A (110) film of YScAuAg (about 10 Å thick, with Zn for the outermost Ag) was studied in DFT (LDA), where its mean density of states in a window of roughly ±0.2 eV centred on E$_F$ equals 1.000 states/eV per atom.
A (0001)-oriented surface of Fe$_2$Co$_3$ (space group R$\bar{3}$m) (4.0 Å film) was studied in DFT-PBEsol, where its mean density of states in a window of roughly ±0.2 eV centred on E$_F$ equals 1.125 states/eV per atom, its spin polarisation of the electronic states near the Fermi level equals -75.80 %, its maximum local spin moment equals 2.668 Bohr magnetons and its orbital magnetic moment of the most magnetic element equals 0.049 Bohr magnetons.
A (110) film of Ba$_5$Mg$_4$Ga (about 9 Å thick ({110} on the underlying cubic axes), with Al for the outermost Ga) was studied in HSEsol, where its mean density of states in a window of roughly ±0.2 eV centred on E$_F$ equals 0.848 states/eV per atom.
A (11$\bar{2}$0)-oriented surface of La$_3$P$_2$ (space group R$\bar{3}$m) (8.3 Å film) was studied in SCAN+rVV10, where its mean density of states in a window of roughly ±0.2 eV centred on E$_F$ equals 0.817 states/eV per atom.
Within DFT-r2SCAN, Sc$_5$Pt$_4$Zn (space group P4/mmm) is found to have a mean density of states in a window of roughly ±0.2 eV centred on E$_F$ of 0.512 states/eV per atom.
Within DFT-PBEsol, Ti$_4$NiGaN$_2$ (space group P$\bar{6}$m2) is found to have a mean density of states in a window of roughly ±0.2 eV centred on E$_F$ of 0.704 states/eV per atom, a G$_H$ of 91.33 GPa, a Hill Young's modulus E$_H$ of 235.0 GPa, a single-crystal elastic constant C11 of 316.1 GPa, a single-crystal elastic constant C12 of 119.9 GPa and a single-crystal elastic constant C13 of 114.8 GPa.
A (11$\bar{2}$0)-oriented surface of Co$_2$PdNi (space group P$\bar{6}$m2) (7.7 Å film) was studied in DFT-PBEsol, where its mean density of states in a window of roughly ±0.2 eV centred on E$_F$ equals 1.194 states/eV per atom, its spin polarisation of the electronic states near the Fermi level equals -78.44 % and its maximum local spin moment equals 1.981 Bohr magnetons.
A (0001) film of Mg$_3$YCu$_3$ (about 9 Å thick (on the ordered crystal's own axes), with Cd for the outermost Mg) was studied in DFT-PBEsol, where its mean density of states in a window of roughly ±0.2 eV centred on E$_F$ equals 0.547 states/eV per atom.
A (100)-oriented surface of Zr$_5$GaSn$_2$ (space group I4/mcm) (11.1 Å film) was studied in BLYP, where its mean density of states in a window of roughly ±0.2 eV centred on E$_F$ equals 1.089 states/eV per atom.
A (11$\bar{2}$0)-oriented surface of Cr$_2$Mn (space group P$\bar{3}$m1) (9.8 Å film) was studied in HISS, where its mean density of states in a window of roughly ±0.2 eV centred on E$_F$ equals 0.694 states/eV per atom.
Within r²SCAN+D4, the (10-10) surface of HgBi2 (space group P-3m1) (7.8 Å film) (remark: doubtful) is found to have a mean density of states in a window of roughly ±0.2 eV centred on E$_F$ of 0.435 states/eV per atom.
Within DFT-PBEsol, SmTlS$_2$ (space group R$\bar{3}$m) is found to have a mean density of states in a window of roughly ±0.2 eV centred on E$_F$ of 2.199 states/eV per atom, a mean Fermi speed of 0.600 10⁵ m/s, a spin polarisation of the electronic states near the Fermi level of 97.39 % and a maximum local spin moment of 5.252 Bohr magnetons.
Within r²SCAN+rVV10, a (100)-oriented surface of HfCoSi (space group I4/mmm) (3.7 Å film) is found to have a mean density of states in a window of roughly ±0.2 eV centred on E$_F$ of 1.145 states/eV per atom.
Within DFT-HSE06, Pt$_3$GeBi$_5$ (space group P31m) (remark: doubtful) is found to have a mean density of states in a window of roughly ±0.2 eV centred on E$_F$ of 0.428 states/eV per atom.
Within DFT-HSE06, a (11$\bar{2}$0)-oriented surface of RuNi (space group P3m1) (3.9 Å film) is found to have a mean density of states in a window of roughly ±0.2 eV centred on E$_F$ of 0.335 states/eV per atom, a spin polarisation of the electronic states near the Fermi level of -0.04 % and a maximum local spin moment of 1.625 Bohr magnetons.
Within DFT-r2SCAN, a (0001) film of CoNi3Cu2 (about 12 Å thick, with Pt for the outermost Ni) is found to have a mean density of states in a window of roughly ±0.2 eV centred on E$_F$ of 0.706 states/eV per atom and a maximum local spin moment of 2.007 Bohr magnetons.
Within HSEsol, DyCo2Ge2 (space group I4/mmm) is found to have a mean density of states in a window of roughly ±0.2 eV centred on E$_F$ of 0.239 states/eV per atom, a spin polarisation of the electronic states near the Fermi level of -1.77 % and a maximum local spin moment of 5.051 Bohr magnetons.
Within HSE12s, a (100) film of WPd$_3$ (about 9 Å thick ({0001} on the underlying hexagonal axes), with Pt for the outermost Pd) is found to have a mean density of states in a window of roughly ±0.2 eV centred on E$_F$ of 0.513 states/eV per atom.
A (100)-oriented surface of Y$_2$RhNiAl (space group Imm2) (8.2 Å film) was studied in r²SCAN+rVV10, where its mean density of states in a window of roughly ±0.2 eV centred on E$_F$ equals 0.805 states/eV per atom.
Within DFT-HSE06, a (110)-oriented surface of V$_3$W$_3$N$_4$ (space group P4mm) (4.1 Å film) is found to have a mean density of states in a window of roughly ±0.2 eV centred on E$_F$ of 0.328 states/eV per atom.
Within DFT-r2SCAN, the (10-10) surface of Ba2Pt2Al (space group R-3m) (7.5 Å film) is found to have a mean density of states in a window of roughly ±0.2 eV centred on E$_F$ of 0.605 states/eV per atom.
Within DFT-r2SCAN, Cu$_5$Al (space group P$\bar{6}$2m) is found to have a mean density of states in a window of roughly ±0.2 eV centred on E$_F$ of 0.271 states/eV per atom.
BaIr$_4$Si$_4$ (space group I4/m) was studied in DFT-HSE06, where its mean density of states in a window of roughly ±0.2 eV centred on E$_F$ equals 0.262 states/eV per atom.
Within DFT-r2SCAN, a (10$\bar{1}$0)-oriented surface of TaWCo$_4$ (space group P6$_3$mc) (4.0 Å film) is found to have a mean density of states in a window of roughly ±0.2 eV centred on E$_F$ of 0.784 states/eV per atom, a spin polarisation of the electronic states near the Fermi level of -25.05 % and a maximum local spin moment of 1.909 Bohr magnetons.
Within DFT-HSE06, a (001)-oriented surface of CaGa$_2$Sn (space group Pnma) (11.3 Å film) (remark: doubtful) is found to have a mean density of states in a window of roughly ±0.2 eV centred on E$_F$ of 0.335 states/eV per atom.
A (11$\bar{2}$0)-oriented surface of ScPt$_4$Al$_3$ (space group R$\bar{3}$m) (8.6 Å film) was studied in HSE12s, where its mean density of states in a window of roughly ±0.2 eV centred on E$_F$ equals 0.342 states/eV per atom.
A (110)-oriented surface of Sc$_4$CoCu$_3$ (space group P4/mmm) (8.9 Å film) was studied in DFT-HSE06 (remark: doubtful), where its mean density of states in a window of roughly ±0.2 eV centred on E$_F$ equals 0.525 states/eV per atom.
Within optB88-vdW, a (11$\bar{2}$0)-oriented surface of BaAg$_2$ (space group P6/mmm) (9.6 Å film) (remark: doubtful) is found to have a mean density of states in a window of roughly ±0.2 eV centred on E$_F$ of 0.486 states/eV per atom.
Within DFT (LDA), a (100)-oriented surface of Y$_2$RhSn (space group P2$_1$/m) (17.4 Å film) is found to have a mean density of states in a window of roughly ±0.2 eV centred on E$_F$ of 0.717 states/eV per atom.
Within DFT-HSE06, a (001)-oriented surface of In$_2$Se (space group Cmcm) (12.0 Å film) is found to have a mean density of states in a window of roughly ±0.2 eV centred on E$_F$ of 0.175 states/eV per atom.
A (001)-oriented surface of Ti$_8$Nb (space group I4/mmm) (8.0 Å film) was studied in vdW-DF2, where its mean density of states in a window of roughly ±0.2 eV centred on E$_F$ equals 1.939 states/eV per atom.
Within DFT-HSE06, a (110)-oriented surface of ScIrCoGa (space group F$\bar{4}$3m) (12.9 Å film) (remark: doubtful: the cells may be in different spin or electronic states, so their differences needn't come from the stated change) is found to have a mean density of states in a window of roughly ±0.2 eV centred on E$_F$ of 0.357 states/eV per atom.